Computed values

compound, space group, method, remark, surface energy [J/m^2]
Al2Cu2Ge (10-11), "P-3m1, no. 164", r²SCAN, perhaps lowered by a distortion, 0.62